Relaxed structures from a DFT study of cyclo[CCCHCHCH] adsorbed on Al-terminated D023-ZrAl3(110)

They can include metastable forms and reference structures, such as a clean host or a free molecule. Learned potentials proposed many of the starting structures, and made any amorphous part.

A slab (Al66C5H3Zr18), relaxed in rev-vdW-DF2 with the first 48 atoms held:
92
Lattice="12.1265 0 0 -0.2084 12.1247 0 0 0 25" pbc="T T F"
Al 6.063 0 6
Al 0.993 1.01 6
Al 8.05 2.021 6
Al 2.979 3.031 6
Al 10.036 4.042 6
Al 4.966 5.052 6
Al -0.104 6.062 6
Al 6.952 7.073 6
Al 1.882 8.083 6
Al 8.938 9.094 6
Al 3.869 10.104 6
Al 10.925 11.114 6
Al 3.529 0.505 7.417
Zr 10.662 1.439 7.417
Zr 5.437 2.602 7.417
Al 0.444 3.537 7.417
Al 7.502 4.546 7.417
Zr 2.508 5.481 7.417
Zr 9.41 6.644 7.417
Al 4.416 7.579 7.417
Al 11.474 8.588 7.417
Zr 6.481 9.523 7.417
Zr 1.256 10.685 7.417
Al 8.389 11.62 7.417
Al 6.063 0 8.834
Al 0.993 1.01 8.834
Al 8.05 2.021 8.834
Al 2.979 3.031 8.834
Al 10.036 4.042 8.834
Al 4.966 5.052 8.834
Al -0.104 6.062 8.834
Al 6.952 7.073 8.834
Al 1.882 8.083 8.834
Al 8.938 9.094 8.834
Al 3.869 10.104 8.834
Al 10.925 11.114 8.834
Zr 3.451 0.581 10.25
Al 10.584 1.516 10.25
Al 5.515 2.525 10.25
Zr 0.522 3.46 10.25
Zr 7.423 4.623 10.25
Al 2.43 5.558 10.25
Al 9.488 6.567 10.25
Zr 4.495 7.502 10.25
Zr 11.396 8.665 10.25
Al 6.403 9.599 10.25
Al 1.334 10.608 10.25
Zr 8.467 11.543 10.25
Al 6.06 -0.001 11.579
Al 8.062 2.021 11.585
Al 10.037 4.035 11.586
Al 12.016 6.07 11.579
Al 1.886 8.099 11.632
Al 3.858 10.089 11.619
Al 1.015 1.019 11.713
Al 2.974 3.038 11.712
Al 4.971 5.085 11.721
Al 6.919 7.072 11.721
Al 8.941 9.097 11.707
Al 10.916 11.087 11.757
Zr 5.471 2.627 13.035
Zr 9.38 6.613 13.027
Zr 1.28 10.665 13.026
Zr 10.699 1.428 13.099
Zr 2.484 5.521 13.069
Zr 6.476 9.556 13.073
Al 11.379 8.592 13.222
Al 3.484 0.62 13.332
Al 0.51 3.5 13.422
Al 7.422 4.627 13.436
Al 4.396 7.621 13.431
Al 8.479 11.555 13.438
Al 6.111 0.069 14.231
Al 8.08 2.035 14.237
Al 10.029 4.033 14.239
Al 11.961 6.05 14.238
Al 3.923 10.311 14.33
Al 1.718 8.027 14.353
Al 3.007 3.054 14.511
Al 4.958 5.106 14.542
Al 6.911 7.088 14.544
Al 8.983 9.083 14.52
Al 1.054 1.035 14.561
Al 10.988 11.02 14.632
C 1.786 9.768 15.383
C 0.753 10.788 15.469
C 2.856 10.175 16.308
C 1.219 11.761 16.456
H 3.626 9.5 16.695
H 0.796 0.388 16.943
C 2.474 11.373 16.951
H 3.036 11.884 17.733

A slab (Al66C5H3Zr18), relaxed in rev-vdW-DF2 with the first 48 atoms held:
92
Lattice="12.1265 0 0 -0.2084 12.1247 0 0 0 25" pbc="T T F"
Al 6.063 0 6
Al 0.993 1.01 6
Al 8.05 2.021 6
Al 2.979 3.031 6
Al 10.036 4.042 6
Al 4.966 5.052 6
Al -0.104 6.062 6
Al 6.952 7.073 6
Al 1.882 8.083 6
Al 8.938 9.094 6
Al 3.869 10.104 6
Al 10.925 11.114 6
Al 3.529 0.505 7.417
Zr 10.662 1.439 7.417
Zr 5.437 2.602 7.417
Al 0.444 3.537 7.417
Al 7.502 4.546 7.417
Zr 2.508 5.481 7.417
Zr 9.41 6.644 7.417
Al 4.416 7.579 7.417
Al 11.474 8.588 7.417
Zr 6.481 9.523 7.417
Zr 1.256 10.685 7.417
Al 8.389 11.62 7.417
Al 6.063 0 8.834
Al 0.993 1.01 8.834
Al 8.05 2.021 8.834
Al 2.979 3.031 8.834
Al 10.036 4.042 8.834
Al 4.966 5.052 8.834
Al -0.104 6.062 8.834
Al 6.952 7.073 8.834
Al 1.882 8.083 8.834
Al 8.938 9.094 8.834
Al 3.869 10.104 8.834
Al 10.925 11.114 8.834
Zr 3.451 0.581 10.25
Al 10.584 1.516 10.25
Al 5.515 2.525 10.25
Zr 0.522 3.46 10.25
Zr 7.423 4.623 10.25
Al 2.43 5.558 10.25
Al 9.488 6.567 10.25
Zr 4.495 7.502 10.25
Zr 11.396 8.665 10.25
Al 6.403 9.599 10.25
Al 1.334 10.608 10.25
Zr 8.467 11.543 10.25
Al 6.062 0.016 11.59
Al 8.035 2.022 11.59
Al 10.035 4.042 11.586
Al -0.089 6.06 11.59
Al 1.883 8.068 11.59
Al 3.869 10.104 11.586
Al 0.996 1.013 11.721
Al 4.978 5.064 11.75
Al 6.949 7.07 11.723
Al 8.955 9.11 11.713
Al 10.909 11.098 11.712
Al 2.967 3.019 11.752
Zr 10.622 1.439 13.034
Zr 9.451 6.645 13.035
Zr 6.482 9.564 13.034
Zr 1.256 10.645 13.034
Zr 5.412 2.627 13.172
Zr 2.534 5.457 13.172
Al 3.472 0.486 13.313
Al 0.426 3.482 13.311
Al 7.521 4.602 13.311
Al 4.473 7.599 13.313
Al 11.422 8.639 13.414
Al 8.442 11.569 13.413
Al 6.056 0 14.252
Al 8.05 2.027 14.252
Al 10.037 4.042 14.265
Al -0.104 6.056 14.253
Al 1.889 8.084 14.252
Al 3.869 10.105 14.265
Al 0.943 0.959 14.527
Al 2.78 2.83 14.516
Al 5.168 5.256 14.514
Al 7.003 7.125 14.53
Al 8.956 9.112 14.534
Al 10.909 11.098 14.534
C 4.536 3.492 15.347
C 3.414 4.595 15.348
C 4.792 3.233 16.728
C 3.152 4.847 16.729
H 5.521 2.51 17.097
H 2.418 5.565 17.098
C 3.971 4.039 17.532
H 3.971 4.039 18.622

A slab (Al66C5H3Zr18), relaxed in rev-vdW-DF2 with the first 48 atoms held:
92
Lattice="12.1265 0 0 -0.2084 12.1247 0 0 0 25" pbc="T T F"
Al 6.063 0 6
Al 0.993 1.01 6
Al 8.05 2.021 6
Al 2.979 3.031 6
Al 10.036 4.042 6
Al 4.966 5.052 6
Al -0.104 6.062 6
Al 6.952 7.073 6
Al 1.882 8.083 6
Al 8.938 9.094 6
Al 3.869 10.104 6
Al 10.925 11.114 6
Al 3.529 0.505 7.417
Zr 10.662 1.439 7.417
Zr 5.437 2.602 7.417
Al 0.444 3.537 7.417
Al 7.502 4.546 7.417
Zr 2.508 5.481 7.417
Zr 9.41 6.644 7.417
Al 4.416 7.579 7.417
Al 11.474 8.588 7.417
Zr 6.481 9.523 7.417
Zr 1.256 10.685 7.417
Al 8.389 11.62 7.417
Al 6.063 0 8.834
Al 0.993 1.01 8.834
Al 8.05 2.021 8.834
Al 2.979 3.031 8.834
Al 10.036 4.042 8.834
Al 4.966 5.052 8.834
Al -0.104 6.062 8.834
Al 6.952 7.073 8.834
Al 1.882 8.083 8.834
Al 8.938 9.094 8.834
Al 3.869 10.104 8.834
Al 10.925 11.114 8.834
Zr 3.451 0.581 10.25
Al 10.584 1.516 10.25
Al 5.515 2.525 10.25
Zr 0.522 3.46 10.25
Zr 7.423 4.623 10.25
Al 2.43 5.558 10.25
Al 9.488 6.567 10.25
Zr 4.495 7.502 10.25
Zr 11.396 8.665 10.25
Al 6.403 9.599 10.25
Al 1.334 10.608 10.25
Zr 8.467 11.543 10.25
Al 6.062 0.007 11.586
Al 8.037 2.02 11.585
Al 10.039 4.043 11.58
Al -0.094 6.078 11.618
Al 1.878 8.068 11.632
Al 3.875 10.096 11.578
Al 0.999 1.004 11.712
Al 2.958 3.023 11.714
Al 6.949 7.069 11.707
Al 8.972 9.095 11.721
Al 10.919 11.082 11.721
Al 4.974 5.08 11.758
Zr 10.628 1.415 13.035
Zr 2.483 5.503 13.026
Zr 6.511 9.554 13.027
Zr 5.4 2.615 13.1
Zr 9.413 6.611 13.073
Zr 1.28 10.646 13.069
Al 4.512 7.574 13.222
Al 0.488 3.422 13.331
Al 3.462 0.544 13.423
Al 7.411 4.612 13.437
Al 11.494 8.547 13.428
Al 8.469 11.541 13.435
Al 6.07 0.009 14.239
Al 8.019 2.007 14.238
Al 9.988 3.973 14.232
Al 3.93 10.119 14.237
Al 11.965 5.856 14.329
Al 2.048 8.144 14.351
Al 0.965 0.989 14.511
Al 6.907 7.084 14.52
Al 8.979 9.079 14.544
Al 10.932 11.061 14.541
Al 2.918 3.01 14.561
Al 4.899 5.147 14.635
C 1.974 6.405 15.38
C 3.004 5.382 15.47
C 0.903 6.006 16.305
C 2.534 4.413 16.459
H 0.134 6.684 16.693
H 3.161 3.659 16.948
C 1.279 4.808 16.952
H 0.714 4.302 17.734

A slab (Al66C5H3Zr18), relaxed in rev-vdW-DF2 with the first 48 atoms held:
92
Lattice="12.1265 0 0 -0.2084 12.1247 0 0 0 25" pbc="T T F"
Al 6.063 0 6
Al 0.993 1.01 6
Al 8.05 2.021 6
Al 2.979 3.031 6
Al 10.036 4.042 6
Al 4.966 5.052 6
Al -0.104 6.062 6
Al 6.952 7.073 6
Al 1.882 8.083 6
Al 8.938 9.094 6
Al 3.869 10.104 6
Al 10.925 11.114 6
Al 3.529 0.505 7.417
Zr 10.662 1.439 7.417
Zr 5.437 2.602 7.417
Al 0.444 3.537 7.417
Al 7.502 4.546 7.417
Zr 2.508 5.481 7.417
Zr 9.41 6.644 7.417
Al 4.416 7.579 7.417
Al 11.474 8.588 7.417
Zr 6.481 9.523 7.417
Zr 1.256 10.685 7.417
Al 8.389 11.62 7.417
Al 6.063 0 8.834
Al 0.993 1.01 8.834
Al 8.05 2.021 8.834
Al 2.979 3.031 8.834
Al 10.036 4.042 8.834
Al 4.966 5.052 8.834
Al -0.104 6.062 8.834
Al 6.952 7.073 8.834
Al 1.882 8.083 8.834
Al 8.938 9.094 8.834
Al 3.869 10.104 8.834
Al 10.925 11.114 8.834
Zr 3.451 0.581 10.25
Al 10.584 1.516 10.25
Al 5.515 2.525 10.25
Zr 0.522 3.46 10.25
Zr 7.423 4.623 10.25
Al 2.43 5.558 10.25
Al 9.488 6.567 10.25
Zr 4.495 7.502 10.25
Zr 11.396 8.665 10.25
Al 6.403 9.599 10.25
Al 1.334 10.608 10.25
Zr 8.467 11.543 10.25
Al 8.054 2.028 11.572
Al 10.034 4.059 11.585
Al 12.005 6.064 11.585
Al 1.875 8.079 11.572
Al 1.026 1.015 11.722
Al 2.975 2.999 11.722
Al 4.967 5.047 11.704
Al 6.926 7.07 11.729
Al 8.941 9.121 11.729
Al 3.883 10.101 11.667
Al 10.93 11.114 11.703
Al 5.858 12.111 11.666
Zr 10.686 1.482 13.029
Zr 2.467 5.457 13.029
Zr 6.448 9.555 13.01
Zr 5.467 2.587 13.071
Zr 9.355 6.698 13.133
Zr 1.273 10.656 13.071
Al 4.436 7.477 13.205
Al 8.492 11.603 13.205
Al 0.519 3.463 13.439
Al 3.59 0.445 13.453
Al 7.408 4.641 13.478
Al 11.379 8.681 13.478
Al 8.11 2.077 14.22
Al 10.036 4.077 14.24
Al 11.988 6.063 14.24
Al 1.828 8.023 14.22
Al 6.246 0.106 14.414
Al 3.767 9.92 14.415
Al 1.047 1.002 14.536
Al 2.989 2.979 14.536
Al 4.931 5.064 14.504
Al 10.913 11.15 14.503
Al 6.822 7.115 14.654
Al 8.895 9.224 14.655
C 5.43 9.556 15.466
C 6.432 10.575 15.464
C 5.911 8.466 16.343
C 7.532 10.114 16.339
H 5.269 7.691 16.767
H 8.295 10.772 16.762
C 7.132 8.888 16.926
H 7.707 8.323 17.661
